Computed values

low-density amorphous InGaZnO4 (5.24 g/cm³), O atom (neighbours Ga at 1.91 Å (which has 4 O), Zn at 2.04 Å (4 O), In at 2.19 Å (6 O), In at 2.34 Å (4 O); 2.81 Å from the defect) at an O vacancy (charge +1; the missing O was bonded to 1 In, 1 Ga and 2 Zn; nearest metals In at 1.9 Å, Zn at 2.3 Å, Zn at 2.4 Å, Ga at 2.7 Å and Zn at 3.6 Å) by LAK on r2SCAN geometries (remark: a learned potential made the glass; this form is never the stable one in HSE06) → s contribution to the local spin moment in the PAW sphere 0.011 electrons, p-electron spin moment of the atom within its PAW sphere 0.048 electrons